Computed values

According to v2-sregTM, Rb4SSe [R-3m] has a computed widest gap near the Fermi level of 1.798 eV and a computed gap between filled and empty levels of 1.798 eV.